Calculated properties

hexagonal zirconium monotelluride in P-6m2 / r2SCAN meta-GGA / PDOS(E_F) of zirconium 4d orbitals per eV per atom of Zr: 0.24 / PDOS(E_F) of tellurium 5s orbitals per eV per atom of Te: 0.00 / PDOS(E_F) of tellurium 5p orbitals per eV per atom of Te: 0.003
Mg4In3Bi4 in Immm / r²SCAN+rVV10 / PDOS(E_F) of indium 5s orbitals per eV per atom of In: 0.057 / PDOS(E_F) of indium 5p orbitals per eV per atom of In: 0.49 / PDOS(E_F) of bismuth 6s orbitals per eV per atom of Bi: 0.051 / PDOS(E_F) of bismuth 6p orbitals per eV per atom of Bi: 0.27